Simulation summary

| Formula | System | Theory | Shortest O-Ru distance [Å] | Bader charge of the O solute [e] | Expansion normal to the boundary, relative to the clean one [Å] |
|---|---|---|---|---|---|
| O at the symmetric (11-24)[1-100] tilt GB in Ru (hcp) | interstitial, 1.55 solute atoms per nm² | r²SCAN | 1.95 | -0.99 | 0.08 |